Computed values

HSE06 hybrid DFT predicts that half-Heusler BiPtEr has a near-Fermi-level density of states (DOS, window half-width ≈ 0.2 eV) of 0.030 states/eV per atom, a degree of spin polarisation around E_F of -8.45 % and a largest local magnetic moment (spin contribution) of 3.022 Bohr magnetons.

PET-OMat-S (machine-learned potential) predicts that ordered LaGaTe0.5Se1.5 in Pm has a bulk modulus B_0 of 54 GPa.

rVV10 gives HgSbO2F in P21/m (on the lattice of CdSbO2F) a minimum optical phonon frequency ω_min at the Γ point (imaginary modes negative) of 48.72 1/cm.

HSE12s+SOC predicts that SnPbGe2Te6 in P312 (-1% biaxial strain in the (0001) plane) has a near-Fermi-level density of states (DOS, window half-width ≈ 0.2 eV) of 0.247 states/eV per atom.

DFT (PBEsol) predicts that Mg2Ba3As4 in C2/m (remark: without LO-TO splitting) has an ω_max(Γ) of 267 1/cm.

r2SCAN meta-GGA predicts that La2Ag5PtAl4 in Cmmm has a near-Fermi-level density of states (DOS, window half-width ≈ 0.4 eV) of 0.526 states/eV per atom, a Γ-point frequency of the computational cell's topmost phonon branch of 304.5 1/cm and an E_mix (ref. LaAg3Al2 and LaPt3Al2, both P6/mmm) of 9.922 meV per atom.

HSE12s predicts that AgPtTi in I4mm (remark: without LO-TO splitting) has an ω_max(Γ) of 248 1/cm.

HSE06 hybrid DFT gives ordered Sr0.5Ca1.5GeO4 in Pm (on the lattice of SrCa3Sn2O8) a calculated direct gap E_g,dir of 3.979 eV.